Computed values

Q: What does mBJ give for O6SnTiZn2 (R3, No. 146) (lattice fixed to that of Cd2TiSnO6) (remark: doubtful)?
A: The hole eff. mass (directional harmonic avg.) is 1.473 m₀.

Q: What does GGA-PBEsol give for HfSn2GeO8 (Imm2)?
A: The hole eff. mass (directional harmonic avg.) is 1.572 m₀.

Task: estimate the DFT-LDA result for SSe3TeZn5 (Imm2, No. 44) (remark: doubtful).
Answer: hole eff. mass (directional harmonic avg.) 0.204 m₀

Q: What does r²SCAN give for O6Pb2SnTi (P4mm, No. 99)?
A: The hole eff. mass (directional harmonic avg.) is 0.615 m₀.